First-principles data

Q: What does HSE06 (partly with r2SCAN force constants) + T-matrix and Boltzmann transport give for the Al_Hf defect in baddeleyite-type HfO2 ([defect] = 1×10²⁰ cm⁻³, q = -1, ignoring scattering from mobile carriers) (remark: the same calculation in r2SCAN missed its lab check on dopants that give free carriers; the defect's scattering is probably a little low; the host's anharmonic force constants fit less well than usual)?
A: The mean phonon-defect scattering rate τ⁻¹ at a frequency of 1.5 THz is 3.5 ns⁻¹, the mean phonon-defect scattering rate τ⁻¹ at a frequency of 2 THz is 12 ns⁻¹, the mean phonon-defect scattering rate τ⁻¹ at a frequency of 3 THz is 57 ns⁻¹, the mean phonon-defect scattering rate τ⁻¹ at a frequency of 4 THz is 69 ns⁻¹, the mean phonon-defect scattering rate τ⁻¹ at a frequency of 6 THz is 72 ns⁻¹ and the mean phonon-defect scattering rate τ⁻¹ at a frequency of 8 THz is 120 ns⁻¹.

Task: estimate the PBEsol (partly with r2SCAN force constants) + T-matrix and Boltzmann transport result for the Ru_Si defect in diamond cubic Si (Fd-3m, cubic) (charge state 0, 1×10²⁰ defects per cm³) (remark: the same calculation in r2SCAN missed its lab check; from a small supercell, whose images affect the defect strongly).
Answer: mean phonon-defect scattering rate τ⁻¹ at a frequency of 1 THz 0.32 ns⁻¹, mean phonon-defect scattering rate τ⁻¹ at a frequency of 1.5 THz 2.6 ns⁻¹, mean phonon-defect scattering rate τ⁻¹ at a frequency of 2 THz 26 ns⁻¹, mean phonon-defect scattering rate τ⁻¹ at a frequency of 3 THz 82 ns⁻¹, mean phonon-defect scattering rate τ⁻¹ at a frequency of 4 THz 81 ns⁻¹ and mean phonon-defect scattering rate τ⁻¹ at a frequency of 6 THz 80 ns⁻¹